formula; space group; case; theory; remark; result
rhombohedral cadmium chloride (CdCl2); R-3m; sheared by +4.5% between the [1-100] and [0001] axes; MACE-MPA-0+D3(BJ) (machine-learned potential); without LO-TO splitting; highest-frequency Γ mode without LO–TO splitting 230 cm⁻¹
CoNiSi2; Pmn21; -1% biaxial strain in the (100) plane; PET-OMAD-S (machine-learned potential); -; mean atomic volume 11.6 Å^3/atom
cubic MnGa4; Im-3m; -; GGA-PBEsol; -; mean atomic volume 17.0 Å^3/atom
rhombohedral yttrium orthoaluminate (YAlO3); R-3c; (0001)-plane biaxial strain: +3%; GGA-PBEsol; -; computed energy gap 4.47 eV